{"compound": "ordered Sn₀.₅Ge₀.₅O₂", "space_group": "P-42₁m", "system": "Ag replacing Sn (Ag_Sn), 1 in 4", "method": "WC", "remark": "doubtful: it includes the strain energy of another functional's geometry", "ΔE_sub [eV]": 5.98}
{"compound": "ClINi", "space_group": "R3m", "system": "atomically thin sheet, 2 layers", "method": "optB88-vdW", "remark": "doubtful", "E_vac − EF [eV]": 4.77}